Computed values

| Compound | System | Method | Remark | Shortest N-Cu nearest-neighbor distance from the bottom TaN to the top CuAl2 [Å] | Shortest Ta-Cu nearest-neighbor distance from the bottom TaN to the top CuAl2 [Å] |
|---|---|---|---|---|---|
| N-terminated rock-salt TaN(111) / Al-terminated θ-CuAl2(110) junction | stack order bottom → top, 7:3 coincidence-lattice match, strained by at most 1.6%, twist angle 17° between consecutive crystals' close-packed rows | DFT (r2SCAN) | an idealized interface; a layer is distorted or partly rebuilt | 2.71 | 2.68 |